DFT results

r2SCAN+rVV10 run on C14H24N2NiO15P4 [C2/c], at 1.5 GPa finished: longest N bond length in the first coordination shell = 1.347 Å, volume change = -5.550 %